Simulation summary

## Ba2Sr8Pd (P-1)
r²SCAN results
elastic constant (C11): 22.2 GPa
elastic constant (C12): 4.4 GPa
elastic constant (C13): 7.3 GPa
elastic constant (C22): 27.6 GPa
elastic constant (C23): 4.3 GPa
elastic constant (C33): 24.1 GPa

## orthorhombic Rh1 Sn1 (Pnma, No. 62)
r²SCAN results
elastic constant (C11): 248 GPa
elastic constant (C12): 128 GPa
elastic constant (C13): 110 GPa
elastic constant (C22): 164 GPa
elastic constant (C23): 108 GPa
elastic constant (C33): 130 GPa

## hexagonal Mn1 Na6 S4 (P63mc, No. 186)
r²SCAN results
elastic constant (C11): 55.6 GPa
elastic constant (C12): 29.6 GPa
elastic constant (C13): 19.4 GPa
elastic constant (C33): 52.1 GPa
elastic constant (C44): 14.6 GPa

## monoclinic Al3 Ba4 Ga2 (C2/m, No. 12)
r²SCAN results
elastic constant (C46): 2.6 GPa

## BaAg2SnTe3S (P1)
r2SCAN+rVV10 results
elastic constant (C24): -4.4 GPa
elastic constant (C25): 3.9 GPa
elastic constant (C26): -0.5 GPa
elastic constant (C34): -2.4 GPa
elastic constant (C35): 3.2 GPa
elastic constant (C36): 1.8 GPa

## triclinic C22H20Ag2F6N4O6S2 (P-1, No. 2)
r2SCAN+rVV10 results
elastic constant (C45): -3.0 GPa
elastic constant (C46): 1.8 GPa
elastic constant (C56): -1.2 GPa

## Co4ZnGa11 (P2/m)
r²SCAN results
elastic constant (C44): 82.2 GPa
elastic constant (C55): 62.2 GPa
elastic constant (C66): 79.5 GPa
elastic constant (C15): 2.3 GPa
elastic constant (C25): -2.4 GPa
elastic constant (C35): 8.3 GPa

## Y3Ru2Ge4 (C2/m)
r²SCAN results
elastic constant (C46): 8.6 GPa

## orthorhombic As4 Ba3 Li4 (Immm, No. 71)
r²SCAN results
elastic constant (C44): 17.3 GPa
elastic constant (C55): 33.2 GPa
elastic constant (C66): 35.9 GPa

## orthorhombic Br5 Cs1 Sr2 (Immm, No. 71)
r2SCAN+rVV10 results
elastic constant (C11): 32.0 GPa
elastic constant (C12): 15.3 GPa
elastic constant (C13): 11.8 GPa
elastic constant (C22): 49.6 GPa
elastic constant (C23): 13.2 GPa
elastic constant (C33): 39.9 GPa

## orthorhombic Ag1 Cr1 S3 Sn1 (Cmcm, No. 63)
r²SCAN results
elastic constant (C11): 104 GPa
elastic constant (C12): 30.0 GPa
elastic constant (C13): 27.7 GPa
elastic constant (C22): 64.1 GPa
elastic constant (C23): 62.5 GPa
elastic constant (C33): 141 GPa

## orthorhombic Nb2 Sb1 Ta1 (Ama2, No. 40)
r²SCAN results
elastic constant (C11): 344 GPa
elastic constant (C12): 107 GPa
elastic constant (C13): 107 GPa
elastic constant (C22): 302 GPa
elastic constant (C23): 155 GPa
elastic constant (C33): 302 GPa

## triclinic O6 Sc1 Ti2 V1 (P1, No. 1)
r2SCAN+U results
elastic constant (C45): 1.4 GPa
elastic constant (C46): -0.8 GPa
elastic constant (C56): 3.2 GPa

## LuMo6Se8 Chevrel phase
r²SCAN results
elastic constant (C11): 110 GPa
elastic constant (C12): 49.8 GPa
elastic constant (C13): 60.1 GPa
elastic constant (C33): 212 GPa
elastic constant (C44): 47.3 GPa
elastic constant (C14): 16.0 GPa

## hexagonal Cu2 Mg3 Y1 (P63/mmc, No. 194)
r²SCAN results
elastic constant (C11): 102 GPa
elastic constant (C12): 47.6 GPa
elastic constant (C13): 38.9 GPa
elastic constant (C33): 91.6 GPa
elastic constant (C44): 24.2 GPa

## monoclinic Ba5 La1 Pt4 (C2/m, No. 12)
r²SCAN results
elastic constant (C44): 12.3 GPa
elastic constant (C55): 10.1 GPa
elastic constant (C66): 12.6 GPa
elastic constant (C15): 2.1 GPa
elastic constant (C25): -2.3 GPa
elastic constant (C35): -3.4 GPa

## orthorhombic Ba2 La2 O5 (Pnma, No. 62)
r²SCAN results
elastic constant (C11): 123 GPa
elastic constant (C12): 50.6 GPa
elastic constant (C13): 55.2 GPa
elastic constant (C22): 89.4 GPa
elastic constant (C23): 43.1 GPa
elastic constant (C33): 105 GPa

## triclinic Cu1 F8 Sr2 (P-1, No. 2)
r²SCAN results
elastic constant (C44): 24.4 GPa
elastic constant (C55): 28.6 GPa
elastic constant (C66): 21.2 GPa
elastic constant (C14): -1.9 GPa
elastic constant (C15): -5.5 GPa
elastic constant (C16): -9.4 GPa

## hexagonal Cr1 Mn1 N2 (P63/mmc, No. 194)
r²SCAN results
elastic constant (C11): 396 GPa
elastic constant (C12): 89.3 GPa
elastic constant (C13): 85.5 GPa
elastic constant (C33): 553 GPa
elastic constant (C44): 85.4 GPa

## RbGaSi3O8 (P-1)
r²SCAN results
elastic constant (C44): 30.9 GPa
elastic constant (C55): 15.3 GPa
elastic constant (C66): 22.5 GPa
elastic constant (C14): 1.4 GPa
elastic constant (C15): 1.5 GPa
elastic constant (C16): -7.2 GPa

## monoclinic Au1 Si1 Sr2 (P21/m, No. 11)
r²SCAN results
elastic constant (C46): 0.3 GPa

## rhombohedral F3 Ni1 (R-3, No. 148)
r2SCAN+U results
elastic constant (C15): -10.1 GPa

## triclinic Mn5 O24 P6 Sb1 (P1, No. 1)
r2SCAN+U results
elastic constant (C45): 4.1 GPa
elastic constant (C46): -1.2 GPa
elastic constant (C56): -5.1 GPa

## tetragonal Au1 Mg2 Pt1 (P4/mmm, No. 123)
r²SCAN results
elastic constant (C11): 122 GPa
elastic constant (C12): 105 GPa
elastic constant (C13): 104 GPa
elastic constant (C33): 122 GPa
elastic constant (C44): 69.8 GPa
elastic constant (C66): 59.2 GPa